DFT results

## α-cristobalite SiO2(101) slab with single (Q3) silanols at a coverage of 4.9 nm⁻², surface O atom (bonded to Si, and to Si of the adsorbate; 0.3 Å below the adsorbate-free surface's top heavy atom) beside the adsorbed product of the step O-Si(nPr)Cl2* + H → O-Si(nPr)Cl* + HCl (earlier: Si(nPr)Cl3 binds at O-H and loses Cl as HCl), at a coverage of 0.61/nm²
r²SCAN on r²SCAN+rVV10 geometries results
remark: the product may have lower forms
Bader charge of O (ground state): -1.63 e
Bader charge of O (with the core hole, counting its charge): -0.94 e